Crystal & Space group & Theory & ΔE$_f$ [eV/atom] \\
\hline
Ba$_2$PtCuSb$_2$ & #187 & DFT-LDA & -0.82 \\
Rb$_2$Mg$_2$PBi & #99 & r2SCAN+D4 & -0.63 \\